Computed values

When a Cl atom (bonded to Cl, and to Hf of the surface) of intact adsorbed Cl2 on fluorinated monoclinic HfO2(001) surface with 7.6 bridging F atoms per nm² (θ = 0.95 nm⁻²) is calculated with r2SCAN+rVV10 (remark: one of several forms of this termination; the surface is metastable, as it has a lower form), the interatomic distance between bonded Cl atoms is 2.02 angstrom, the Cl–Hf bond length to the surface is 2.74 angstrom and the height h above the top non-H atom of the adsorbate-free slab is 1.5 angstrom.